Calculated properties

When the Nb_Zr–F_i pair in m-zirconia (charge -2, spin 1, about C1 symmetry, nucleus: Zr with 7 O at 2.08 to 2.25 Å, 3.51 Å from the atom with the most spin) is calculated with DD-PBE0 on HSE06 geometries (remark: hardly checked against measurements for such a metal; the isotropic part lacks core polarization), the b(⁹¹Zr) (axial hf coupling, A∥ = a + 2b) is -0.29 MHz.

When an O atom (bonded to 1 Ga and 2 Zn; 2.47 Å from the defect) at an O vacancy holding one H (charge -1; as H on metal; the missing O was bonded to 2 Ga and 2 Zn; nearest metals Ga at 1.1 Å, Ga at 1.7 Å, Zn at 2.3 Å, Zn at 2.4 Å and Zn at 3.5 Å) in amorphous oxide of Ga and Zn in the atomic ratio 1:1 is calculated with HSE06 on r2SCAN geometries (remark: such values missed their lab check; a learned potential made the glass; metals trap two of the electrons), the ¹⁷O quadrupolar coupling constant C_Q is 4.56 MHz.

We ran r2SCAN on r2SCAN+rVV10 geometries on a Cl atom (bonded to Nb, and to Hf of the surface) of intact adsorbed NbCl5 on OH-terminated amorphous HfO2 (6.7 OH nm⁻²) (coverage = 0.84/nm2) (remark: one small patch, and a learned potential made the glass; a bond of the surface opens) and found that its initial-state Bader charge of Cl (no core hole) is -0.66 e, its Bader atomic charge q(Cl) in the core-hole final state, hole charge counted is 0.03 e and its core-hole-induced increase in the adsorbate's Bader electron count (overestimates CT) is 0.15.

We ran HSE06-D3(BJ) on r2SCAN+rVV10 geometries on a single N atom on free-standing graphene with a divacancy whose 4 edge carbons are substituted by O (remark: r2SCAN+rVV10 missed the one such barrier measured; bonds of the sheet break open; partly strain, at r2SCAN+rVV10's lattice constant) and found that its E_a for sheet penetration from the landing site is 2.12 eV, its energy of the penetration transition state with respect to the isolated atom is 0.10 eV, its transition-state energy for crossing the sheet vs. ½ N2 is 4.97 eV and its penetration TS energy referenced to an adatom on the defect-free sheet is 0.51 eV.

We ran transition-state theory with Eckart tunneling on PW6B95-D3(BJ)//ωB97X-D3(BJ) on the gas-phase reaction Nb(CH3)3Cl2 + HI → Nb(CH3)3ClI + HCl (remark: the same calculation in ωB97M-V missed its lab check on rates) and found that its log₁₀ of the second-order rate constant (cm³ molecule⁻¹ s⁻¹) in the infinite-pressure limit at 100 °C is -21.3, its log₁₀ of the second-order rate constant (cm³ molecule⁻¹ s⁻¹) in the infinite-pressure limit at 200 °C is -19.6, its log₁₀ of the second-order rate constant (cm³ molecule⁻¹ s⁻¹) in the infinite-pressure limit at 300 °C is -18.5 and its log₁₀ of the second-order rate constant (cm³ molecule⁻¹ s⁻¹) in the infinite-pressure limit at 400 °C is -17.7.

We ran r²SCAN on an O atom (bonded to 2 Ga and 1 Zn at 1.87 to 1.99 Å) in amorphous oxide of Ga and Zn in the atomic ratio 2:1 (defect-free, melt-quenched sample 8) (remark: such values missed their lab check; a learned potential made the glass) and found that its ¹⁷O quadrupolar coupling constant C_Q is 4.47 MHz and its EFG asymmetry parameter η is 0.80.

When tetragonal (P42/nmc) Hf0.5Zr0.5O2 doped with 6.25 at.% Sn (cation basis) (film constrained in plane to the (111) net of the polar phase, biaxially strained by -2%, own lowest-energy orientation, alloy modeled by one Hf15Zr15Sn2O64 SQS) is calculated with GGA-PBEsol (remark: the same calculation in r2SCAN+rVV10 missed its lab check; the tetragonal cell is distorted, and is tetragonal only on average), the ⟨ε^S⟩, static relative permittivity is 37.9, the out-of-plane static permittivity at fixed strain, fourfold axis about 55° from the film normal is 45.5, the smallest principal static relative permittivity, strain-clamped is 17.2, the median principal value of the static relative permittivity tensor, constant strain is 36.4 and the maximum principal static dielectric constant, strain-clamped is 60.2.

We ran RPBE at r2SCAN's lattice on the Hf_Al–N_O pair in rhombohedral lanthanum aluminate (space group R-3c, #167) (charge 0, C1 symmetry, local vibrational mode: the only one found about its light atoms, an asymmetric Al-N-Hf stretch) (remark: its lab check passed, but had no case like this; the structure changed as it relaxed) and found that its ν_harm is 957 1/cm.

When the step CH3CH2OH* → CH3CH2O* + H* on hfac-precovered Ir(111) (1.9 hfac/nm²) (1.61 nm² cell, hfac: hexafluoroacetylacetonate) is calculated with r2SCAN+rVV10//rev-vdW-DF2 (remark: the same calculation in rev-vdW-DF2 missed its lab check on clean surfaces' barriers; any barrier to entering the layer is left out), the energy of the activated complex relative to the reactant in the gas phase is -0.24 eV.

When the aqueous-phase hydrolysis of the Si-Ge linkage by water in the Si(GeH3)(OH)2-GeH3 cluster representing SiGe (associative route in pure H₂O, 3 explicit waters in addition to the reactants) is calculated with ωB97M-V/SMD//B3LYP-D4 (remark: this method missed its lab check; ωB97M-V's barriers for Ge and SiGe are far above those from measured etch rates), the ΔG‡ component at 25 °C from the electronic energy in vacuum is 88.7 kJ mol⁻¹, the continuum solvation contribution to the Gibbs energy of activation at 25 °C is -55.8 kJ mol⁻¹, the ΔZPE‡ at 25 °C is -5.8 kJ mol⁻¹, the thermal enthalpy term ΔH‡_therm of the Gibbs energy of activation at 25 °C is 0.1 kJ mol⁻¹ and the activation entropy term −TΔS‡ at 25 °C is 42.6 kJ mol⁻¹.

We ran GGA-PBEsol on an adsorbed Mo6 cluster on the basal plane of monolayer 1T-SnS2 (lowest-energy isomer identified, without surface reaction) (remark: the same calculation in r2SCAN+rVV10 missed its lab check; rests on an intact structure that is metastable against reacting with the surface; the program warned about an electronic state) and found that its average adatom–adatom binding energy per atom of the cluster, isolated-adatom reference (positive = attractive) is -0.47 eV.

When an O atom (neighbours Ga at 1.87 Å (which has 4 O), Ga at 1.95 Å (5 O), Ga at 1.98 Å (4 O); 2.55 Å from the defect) at an O vacancy holding one H (charge -1; as H on metal; the missing O was bonded to 3 Ga; nearest metals Ga at 1.6 Å, Ga at 1.7 Å, Ga at 2.2 Å, Ga at 3.2 Å and Ga at 3.3 Å) in amorphous oxide of Ga and Zn in the atomic ratio 5:1 is calculated with r²SCAN (remark: not checked against measurements; a learned potential made the glass; metals trap two of the electrons; without the cell's charged background, about 0.2 eV higher per unit of positive charge; with the core hole its sign may differ), the initial-state chemical shift of the O 1s binding energy from its mean in the defect-free film is -0.12 eV and the ΔE_B(O 1s, initial state) with respect to the same site in the defect-free cell is -0.24 eV.

We ran HSE06-D3(BJ)//r2SCAN+rVV10 on the reaction O-Al(iBu)2* + NH3 → O-Al(iBu)(NH2)* + isobutane (co-reactant's ligand exchange; following O-H* + Al(iBu)3 → O-Al(iBu)2* + isobutane; the grafted Al is bonded to one O and one OH of the surface) on OH-terminated α-cristobalite SiO2(101) with 4.9 OH nm⁻² as single silanols (1.63 nm² supercell) (remark: r2SCAN+rVV10 missed its lab check on barriers; a barrierless path may exist) and found that its E(TS) − E(adsorbed reactants) is 0.98 eV, its ΔE_TS (vs. separated reactants) is -0.21 eV and its ΔE‡_rev (adsorbed products → TS) is 0.55 eV.

We ran rev-vdW-DF2//r2SCAN+rVV10 on SiHMe3 adsorbed on bare wurtzite ZnO(10-10) (not dissociated, surface concentration 0.75E14 cm-2) (remark: not checked against measurements; at best metastable, as a reacted form is lower in r2SCAN+rVV10) and found that its E_ad (negative values indicate attraction to the surface) is -0.78 eV.

When the gas-phase dissociation LaCl3(NHMe2) → LaCl2(NHMe2) + Cl is calculated with CCSD(T)//ωB97X-D3(BJ) (remark: not checked against measurements), the bond dissociation energy at 0 K is 5.63 eV.

We ran HSE06 on V_O + N near the interface of a-HfO2 on a-SiO2 (model 2) (distance from interface 1 into the amorphous HfO2: 0.3 Å) (remark: one site in one model; a lower structure may be missing; not checked against measurements) and found that its energy required to remove the N atom to a free neutral atom at fixed defect charge +2 is 1.92 eV and its binding energy of N relative to a free N atom (positive if bound), Fermi level at midgap of amorphous HfO2 is 4.28 eV.

We ran HSE06 on r2SCAN geometries on a Ga atom (bonded to 4 O at 1.86 to 1.88 Å) in amorphous In-Ga-Zn oxide (In:Ga:Zn = 1:2:1) (defect-free, quenched sample 7) (remark: such values missed their lab check; a learned potential made the glass) and found that its ⁷¹Ga QCC (C_Q) is 13.7 MHz.

When molybdenum incorporated on aluminum sites at the Σ9 symmetric tilt GB (plane (221), rotation axis [1-10]) in CsCl-type NiAl (solute coverage 4.06 atoms/nm²) is calculated with LAK + Landauer transport (remark: the same calculation in r2SCAN missed its lab check on pure metals' clean boundaries; a lower structure may exist; may not be converged), the solute-induced increase in specific grain boundary resistance is 0.47 fΩ m², the Sharvin-corrected specific resistance is 1.65 fΩ m², the mean electron reflection probability is 63.6 % and the Landauer conductance per unit cross-sectional area is 0.3853 ×10¹⁵ S/m².

When the reaction Ni(tmeda)Cl* → Ni(tmeda)* + Cl* on Al-terminated Ni2Al3(10-11) (tmeda: tetramethylethylenediamine) is calculated with r2SCAN+rVV10//rev-vdW-DF2 (remark: the same calculation in rev-vdW-DF2 missed its lab check), the E_a from the adsorbed reactant is 0.30 eV.

When the Al_Zr–W_Hf pair in HZO (HfZrO4) (space group Pc, #7) (polar orthorhombic phase, Hf and Zr in alternate (001) planes, charge -2, spin 3/2, about C1 symmetry, nucleus: Al with 6 O at 1.87 to 2.08 Å, part of the defect, 3.62 Å from the atom with the most spin) is calculated with r2SCAN on HSE06 geometries, the ²⁷Al quadrupolar coupling constant is -3.54 MHz and the Voronoi spin population of the atom is 0.010 electrons.

We ran PBE0-D3(BJ)//ωB97X-D3(BJ) on the gas-phase reaction ZnH(C2H5) + H2 → ZnH2 + C2H6 and found that its enthalpy of reaction at 298 K is -40.2 kJ mol⁻¹.

We ran GGA-PBEsol on randomly placed As atoms on W sites in tungsten (W) (space group Im-3m, #229) (3.0 defects per 100 lattice sites) and found that its typical nearest-neighbor distance d(As–As) is 5.32 angstrom, its typical nearest-neighbor distance from As to W is 2.72 angstrom and its typical nearest-neighbor distance d(W–W) is 2.71 angstrom.

We ran LC-ωPBE-D3(BJ)/SMD//B3LYP-D4 on Si–Sb bond cleavage in SiF3–SbH2 (cluster model of Sb-doped Si) by aqueous HF2⁻ (3 additional explicit water molecules, 1 M etchant, associative mechanism) (remark: this method missed its lab check; the vibrations don't confirm a saddle) and found that its Gibbs free energy of TS3 (Si-Sb bond cleavage) relative to the separated reactants at 25 °C is 17.5 kJ mol⁻¹.

When an As vacancy near the interface of pseudomorphic In0.5Ga0.5P on GaAs(001) (4.9 Å into the GaAs from interface 1, at a site bonded to 4 Ga, Fermi level at the VBM of GaAs, against grey As) is calculated with r²SCAN (remark: one site in one model; the defect moves or rebonds away from this site; not converged with the cell's size; not checked against measurements), the formation energy of the -2 charge state is 4.91 eV and the formation energy of the -3 charge state is 5.42 eV.